DFT results

When the cesium silver magnesium fluoride Cs$_{2}$AgMgF$_{6}$ (P4/mmm, #123) (double counting: following, kelvin: 600) is calculated with PBEsol+DMFT at 600 K, paramagnetic, the DMFT persistent local moment is 0.9 μ_B and the largest DMFT instantaneous local moment m$_{inst}$ along the spin quantisation axis is 0.94 μ_B.